Simulation summary

r²SCAN ΔSCF on r²SCAN+rVV10 geometries run on hydroxylated w-ZnO(0001) with a bridging OH coverage of 5.6 nm⁻², In atom (in C2H7InNO; bonded to O and N, and to 2 O of the surface) of the adsorbed product of the step O-In(NMe2)2* + H2O → O-In(NMe2)(OH)* + HNMe2 (earlier: In(NMe2)3 monomer binds at O-H and loses NMe2 as HNMe2), adsorption density 0.92 nm⁻² (remark: not checked against measurements; the slab has an unscreened polarization field; the product may have lower forms) finished: core-level In 3d5/2 binding-energy shift (relative to In bonded to 3 N in gaseous In(NMe2)3) = -2.67 eV, initial-state part of the In 3d5/2 shift (relative to In bonded to 3 N in gaseous In(NMe2)3) = -1.94 eV, final-state (screening) part of the In 3d5/2 shift (relative to In bonded to 3 N in gaseous In(NMe2)3) = -0.73 eV
r²SCAN ΔSCF on r²SCAN+rVV10 geometries run on bare bixbyite In2O3(111), surface In atom (bonded to 5 O, and to F of the adsorbate; 1.2 Å below the adsorbate-free surface's top heavy atom; one of 4 alike) beside reacted MoF6 (split into F5MoO (with O from the slab, on In) and F (on In)), coverage 0.56 per nm² (remark: its lab check passed, but had no case like this; other products may be lower) finished: binding energy offset of the indium 3d5/2 photoemission peak from the substrate's own peak = 0.20 eV, initial-state term of ΔEB(In 3d5/2) relative to the substrate line = 0.03 eV, In 3d5/2 core-level shift from the substrate line (final-state part only) = 0.17 eV
PBEsol ΔSCF on r²SCAN+rVV10 geometries run on bare Ge(100), with buckled dimers (p(2×2)), In atom (in CH3In; bonded to C, and to 2 Ge of the surface) of the adsorbed product of the step InMe2* → InMe* + Me* (earlier: InMe3 dissociates at its bond to Me), coverage 0.78 per nm² (remark: not checked against measurements; the product may have lower forms) finished: In 3d5/2 binding energy shift relative to In bonded to 3 C in gas-phase trimethylindium = -1.59 eV
RPBE ΔSCF on r²SCAN+rVV10 geometries run on bare Cu(111), In atom (in C2H6In; bonded to 2 C, and to 3 Cu of the surface) of the adsorbed product of the step InMe3 → InMe2* + Me*, coverage 1.14 per nm² (remark: not checked against measurements; the product may have lower forms) finished: work-function-corrected In 3d5/2 core-level shift relative to In bonded to 3 C in gaseous InMe3 (adsorbate-free surface Φ added) = -2.07 eV